compound  space group  system  functional  remark  result
the reaction MoOCl3* + B* → MoOCl2* + BCl* on Mo(110) precovered with 23.2 B per nm²  -  1.12 nm² cell  RPBE//rev-vdW-DF2  the clean surface's value is doubtful  coverage-induced shift of the transition-state energy from its clean-surface value, both relative to the gas phase 0.41 eV
NH3 adsorbed on Ru(10-15) precovered with 8.9 NH per nm²  -  1.35 nm² cell  RPBE//rev-vdW-DF2  the same calculation in rev-vdW-DF2 missed its lab check on clean surfaces  adsorption energy ΔE_ads (exothermic negative) 0.00 eV; ΔE_ads relative to the clean surface (positive = weaker adsorption) 0.85 eV
zinc-blende GaSb  F-43m  Si on Sb's site next to a vacancy of Sb, charge 0, C1 symmetry, local vibrational mode: the 2nd highest of 3  PBEsol at r²SCAN's lattice  -  ω_harm (64-site cell, 1 k-point) 355 cm^-1
the reaction SiH2Cl2* → SiHCl2* + H* on Si-terminated NbSi2(10-12) precovered with 13.7 Si per nm²  -  1.53 nm² cell  r²SCAN+rVV10//rev-vdW-DF2  the same calculation in rev-vdW-DF2 missed its lab check on clean surfaces' barriers; the surface itself rearranges; the layer has a lower arrangement that the search missed  E_a,rev (from separately adsorbed products) 1.75 eV
ZrCl4 on unpassivated Ge(111) (2×2) with adatoms and rest atoms  -  molecular adsorption, coverage 0.60 nm⁻²  RPBE-D3//r²SCAN+rVV10  the same calculation in r2SCAN+rVV10 missed its lab check  adsorbate binding energy E_b (more negative = stronger binding) -0.87 eV
overall reaction Pt(CH3)2(CO)2(g) + HCHO(g) = Pt(s) + 3CO(g) + 2CH4(g)  -  -  ωB97M(2) with measured sublimation enthalpies  the same calculation in ωB97M-V missed its lab check  reaction enthalpy ΔH at T = 298 K -1.32 eV
unsupported 6-cation-layer (011) slab cleaved from ferroelectric o-ZrO2 (Pca21)  -  polarization along c, per 38 Å² cell: 3 H2O on each side, 1 H⁺ removed from the positive side and added to the negative side  one-shot HSE06 on r²SCAN+rVV10 orbitals and geometries  not checked against measurements; some molecules are loosely bound and turn easily; sensitive to the arrangement of H; the k-mesh can miss a band edge  electron affinity χ of the positively poled surface, referenced to the bulk conduction band minimum 1.21 eV; electron affinity from the bulk CBM at the negative polar surface 1.98 eV
gas-phase protolysis Ni(CH2CHCH2)Cp + PH3 → Ni(PH2)Cp + CH3CHCH2  -  -  transition-state theory with Eckart tunneling on ωB97M-V//ωB97X-D3(BJ)  this method missed its lab check on rates; needs a change of spin, so may be far slower  log10 of the HPL rate coefficient (cm³ molecule⁻¹ s⁻¹) on the singlet PES at 100 °C -24.9; log10 of the HPL rate coefficient (cm³ molecule⁻¹ s⁻¹) on the singlet PES at 200 °C -22.7; log10 of the HPL rate coefficient (cm³ molecule⁻¹ s⁻¹) on the singlet PES at 300 °C -21.1; log10 of the HPL rate coefficient (cm³ molecule⁻¹ s⁻¹) on the singlet PES at 400 °C -19.9
amorphous In-Ga-Zn oxide (In:Ga:Zn = 5:1:3)  -  O atom (of a hydroxyl; neighbours In at 2.11 Å (which has 6 O), Zn at 2.13 Å (5 O); H at 1.008 Å; 1.01 Å from the defect) at interstitial H (charge +1; as a hydroxyl; nearest metals In at 2.5 Å, In at 2.6 Å, Zn at 2.6 Å, In at 2.7 Å and Zn at 2.7 Å)  HSE06 on r²SCAN geometries  such values missed their lab check; a learned potential made the glass  ¹⁷O quadrupole coupling C_Q (eQV_zz/h) -4.39 MHz; quadrupolar asymmetry parameter η_Q 0.69
surface reaction Ir(CH2CHCH2)(CO)2_ads → Ir(CO)2_ads + CH2CHCH2_ads over Ir(100)  -  -  rev-vdW-DF2  this method puts whole depositions too far uphill  ΔE_r (each adsorbed species calculated separately) -0.34 eV
Ge-centred dangling bond with Si₂Ge back-bonds near the SiO2/Si0.75Ge0.25(001) interface with Si0.75Ge0.25 at its own relaxed lattice constant  -  0.9 Å into the Si0.75Ge0.25 from interface 1, total charge 0, reaction: Ge• + HF → Ge-F + H  r²SCAN+rVV10 + transition-state theory with a kT/h prefactor  one path at one site in one model; the released atom ends up bonded, not free; not checked against measurements  log10 of the zero-point-energy-corrected forward reaction frequency in Hz (s⁻¹) at 125 °C -0.2; log10 of the zero-point-energy-corrected forward reaction frequency in Hz (s⁻¹) at 400 °C 5.4
gaseous MgH(NHMe)  -  name: hydrido(methylamido)magnesium  binary-encounter-Bethe (BEB) theory on G0W0 levels//ωB97X-D3(BJ)  this method missed its lab check  σ_max (total electron-impact ionization) 9.54 Å²
bare Ag(111)  -  ordered monolayer of the carboxylic acid C12H22O2 (R-COOH → RCOO* + ½ H2, R = undec-10-enyl)  rev-vdW-DF2  this kind of calculation missed its lab check  surface coverage that minimizes the energy per molecule (out of 3.97, 4.63 and 5.56) 5.56 molecules/nm²
zincblende Ge0.5Si0.5  -  ruthenium substitutional on silicon, ordered approximant, zero net defect charge  r²SCAN + T-matrix  not checked against measurements; the real, disordered material conducts heat much less well  first (lowest) phonon-scattering resonance frequency, from phase shifts, whether sharp or broad 2.4 THz
initially bare Al(111), then modified (added F: 14.5 per nm²)  -  recoil ejection of F from the surface, kick along the outward normal to the F atom, which has 1 F-Al bond to the surface and is outermost, 0.83 nm² cell at 0 K  DFT-r2SCAN  -  pre-kick F-Al surface-attachment bond length 1.64 Å; Bader effective charge of the struck fluorine atom before momentum transfer -0.83 e; pre-recoil average Bader net charge of the aluminum atoms bonded to it 2.53 e
amorphous indium-gallium oxide (2:1 In:Ga)  -  O atom (neighbours Ga at 1.88 Å (which has 4 O), In at 2.27 Å (5 O), In at 2.28 Å (6 O), In at 2.30 Å (6 O)), defect-free, melt-quenched sample 5, broadened by 1 eV, energy scale aligned to the experimental peak of ZnO  r²SCAN with half a core hole  not checked against measurements; a learned potential made the glass  absolute height of the 1st of 2 peaks in the oxygen K-edge absorption spectrum 1.10 Mb; peak absorption cross section at the oxygen K edge (2nd peak out of 2) 1.25 Mb
metal-insulator-metal stack of monoclinic (010) ZrO2 with (001) TiN electrodes  -  Ti atom (bonded to 4 N at 2.04 to 2.14 Å and 1 O at 2.23 Å; 3.3 Å from the defect's centre; in the electrode's outer plane) at Al on N's site (2.4 Å into the monoclinic ZrO2(010) from the electrode's outer plane) in a stack  r²SCAN ΔSCF  atoms' shifts narrowly missed their lab check; one small model of the interface; the stack has a lower, rebuilt form; includes a wider rearrangement of the stack; atoms move off their sites; the stack's own moments are left out  Ti 2p3/2 BE (vs. E_F, calibrated to one measured line) 454.84 eV; ΔE_B(Ti 2p) relative to the electrode-interior average without the defect -0.28 eV
clean In0.5Ga0.5As(110)  -  Si atom (in Cl5Si2; bonded to 2 Cl and Si, and to As of the surface) of reacted Si2Cl6 (split into Cl5Si2 (on As) and Cl (on Ga)), adsorbed at a surface density of 0.69 × 10¹⁴ per cm²  r²SCAN+rVV10  the alloy is an ordered stand-in; other products may be lower  shortest Si–Cl bond length 2.04 Å; longest Si–Cl bond length 2.08 Å; r(Si-Si) 2.37 Å; r(Si_ads–As_surf) 2.30 Å; z − z(top heavy atom of the adsorbate-free surface) 1.6 Å
F⁻-induced Si–Ge bond scission in the SiGe model cluster Si(GeH3)(OH)2-GeH3 in water  -  no further explicit waters, etchant at 1 mol/L, associative path  PBE0-D3(BJ)/SMD//B3LYP-D4  this method missed its lab check; with so few waters the barrier may be far off; ωB97M-V's barriers for Ge and SiGe are far above those from measured etch rates  effective activation Gibbs energy at 25 °C (maximum rise above the lowest preceding minimum, reactants included) 27.9 kJ/mol; log10 of the per-bond transition state theory rate in s⁻¹ at 25 °C in 1 M etchant 7.9
SiO2/GaN structure with polar interfaces  -  O atom (bonded to 1 Si at 1.59 Å and 1 Ga at 1.80 Å with an angle of 126°; 4.1 Å from the defect's centre; 0.9 Å into the amorphous SiO2 from the interface at the Ga face (0001) of GaN) at an N vacancy with added O (charge 0; spin moment 1 μB; 1.4 Å into the GaN from the interface at the Ga face (0001) of GaN) in a stack  PBEsol ΔSCF on HSE06 geometries  atoms' shifts narrowly missed their lab check; one small model of the interface; the mean of any spin-split line  O 1s XPS peak shift toward higher binding energy from the average position inside the amorphous SiO2 before the defect is introduced -1.57 eV
hydrogen-passivated germanium (111) surface  -  reaction H* + H* → H2(g) (recombinative desorption) at two neighbouring top atoms (Ge-H and Sn-H), A = 1.25 nm² per surface cell  rev-vdW-DF2//r²SCAN+rVV10  r2SCAN+rVV10 missed its lab check on barriers  barrier height 1.15 eV; energy barrier of the reverse surface reaction, from adsorbed products 0.47 eV
non-crystalline InGaZnO4  -  O atom (bonded to 3 In and 1 Ga; 3.32 Å from the defect) at an O vacancy holding one H (charge -1; as H on metal; the missing O was bonded to 3 In and 1 Zn; nearest metals In at 1.7 Å, Zn at 1.7 Å, In at 2.1 Å, In at 2.5 Å and Ga at 3.6 Å)  LAK on r²SCAN geometries  such values missed their lab check; a learned potential made the glass; it may ionize in a larger cell; metals trap two of the electrons, and in HSE06 such forms are almost never as stable as charge +1  ¹⁷O quadrupole coupling C_Q (eQV_zz/h) 1.90 MHz
[Ag(C3H4N2)(OH)](aq) + C3H3N2⁻(aq) ⇌ [Ag(C3H3N2)2]⁻(aq) + H2O  -  ligand, in any protonation state: pyrazole  ωB97M-V/SMD//B3LYP-D4 with 12 explicit outer waters  this method missed its lab check; the method's mean absolute error on like measurements is 2.5 log units  log stability constant (log₁₀ K) at 25 °C 6.3; standard Gibbs energy of reaction (Δ_rG°) at 25 °C -36.1 kJ/mol
alpha-gallium nitride  -  platinum substitutional on gallium, 1 × 10^20 defects per cm^3, each with charge -1 and 2 unpaired electrons, no scattering by free carriers, mean over crystal directions  r²SCAN + T-matrix and Boltzmann transport  this method missed its lab check on dopants that give free carriers; the defect's scattering is probably a little low; leaves out scattering by the defect's spin or reorientation  relative decrease in lattice thermal conductivity κ_L at 300 K 73 %; increase in thermal resistivity at 300 K 11 m K/kW
clean TiN(100)  -  C atom (bonded to H and 2 C, and to Ti of the surface; one of 2 alike) of intact adsorbed CoCp(CO)2, adsorbed at a surface density of 0.86 × 10¹⁴ per cm²  r²SCAN ΔSCF on r²SCAN+rVV10 geometries  its lab check passed, but had no case like this; partly dissociated, with a bond stretched by over 18%  C 1s core-level binding energy relative to E_F (calibrated against one experimental peak) 284.34 eV
glassy Al2SiO5  -  reaction Al-O + NH3 → Al-NH2 + H-O of one molecule with one Al-O bond, local geometry of one site selected for a low transition state: Al–O 1.7 Å, Al–O–Al 126°, 4 O nearest neighbours at the attacked Al, 2 Al at the leaving O  transition-state theory on r²SCAN+rVV10  not checked against measurements; a learned potential made the glass; other bonds change too; includes the molecule's move from another atom, where it may react more easily; the attacked bond doesn't fully break; no tunnelling or back reaction  log10(A/s⁻¹) at 25 °C (ZPE term included in A) 15.6; log10(A/s⁻¹) at 400 °C (ZPE term included in A) 14.2; log10(A/s⁻¹) at 900 °C (ZPE term included in A) 13.9
4H-silicon carbide  P63mc, No. 186  beryllium substitutional on silicon adjacent to a germanium substitutional on silicon, 4H polytype, charge -1, spin 1/2, on the hexagonal site of Si and the hexagonal site of Si, about C1 symmetry, nucleus: C with 1 Be at 1.83 Å, 2 Si at 1.84 Å and 1 Ge at 1.94 Å, 3.11 Å from the atom with the most spin  DD-PBE0 on HSE06 geometries  -  isotropic ¹³C hyperfine coupling constant 20.9 MHz; dipolar part of the ¹³C hyperfine interaction, (A∥ − A_iso)/2 9.14 MHz; Voronoi atomic spin population ρ 0.087 electrons
Nb4N3  I4/mmm, No. 139  Ga_{i} diffusion  DFT-r2SCAN  not checked against measurements  E_m in the (001) plane 3.45 eV; upper limit on the migration energy for diffusion in all three dimensions 4.56 eV; dissolution energy of Ga at the rate-limiting saddle point (reference: bulk gallium) 7.34 eV
the gas-phase reaction Cu(Me-amd)2 + H2O → Cu(OH)(Me-amd) + HMe-amd  -  Me-amd: N,N'-dimethylacetamidinato  transition-state theory on ωB97M(2)//PBE0-D3(BJ)  not checked against measurements; the saddle lies below the separated products; the reactants first form a complex; the barrier from the reactants' complex may be much higher  base-10 logarithm of the per-molecule reaction rate in s⁻¹ at 200 °C and p(co-reactant) = 100 Pa 2.1; base-10 logarithm of the per-molecule reaction rate in s⁻¹ at 300 °C and p(co-reactant) = 100 Pa 2.2; base-10 logarithm of the per-molecule reaction rate in s⁻¹ at 400 °C and p(co-reactant) = 100 Pa 2.3
(0001) face of β-Si3N4 bearing 6.0 NH2 and 6.0 NH per 100 Å²  -  reaction N-Zr(C5H5)(NMe2)2* + N2H4 → N-Zr(C5H5)(NMe2)(NHNH2)* + HNMe2 (co-reactant's ligand exchange; following N-H* + ZrCp(NMe2)3 → N-Zr(C5H5)(NMe2)2* + HNMe2; the grafted Zr is bonded to one NH of the surface), in-plane supercell area of 1.50 nm²  transition-state theory on HSE06-D3(BJ)//r²SCAN+rVV10  r2SCAN+rVV10 missed its lab check on barriers  log10 of the rate constant (s⁻¹) for reaction from the adsorbed state at 300 °C 4.7; log10 of the rate constant (s⁻¹) for reaction from the adsorbed state at 400 °C 5.8
freestanding (100)-oriented antipolar Pbca Hf0.5Zr0.5O2 thin film with a thickness of 7 cation layers  -  orientation given in the axes of a 10.0 × 5.2 × 5.1 Å cell, Hf planes alternating with Zr planes, both faces clean  r²SCAN+rVV10  not checked against measurements  surface stress along the 5.06 Å cell edge (tensile positive) 0.37 N/m; tension-positive surface stress at right angles to the cell's 5.06 Å side 2.79 N/m; magnitude of the surface shear stress along the 5.06 Å cell edge 3.98 N/m
Ni(tmeda)Cl2* + AlH(CH3)2* → Ni(tmeda)Cl* + AlH(CH3)2Cl* on Al-terminated NiAl(100)  -  tmeda: tetramethylethylenediamine  r²SCAN+rVV10//rev-vdW-DF2  the same calculation in rev-vdW-DF2 missed its lab check; the barrier may be far too high, as the path may not begin at the reactant's lowest pose; only an estimate, as no saddle converged  activation energy relative to the separately adsorbed reactants 0.35 eV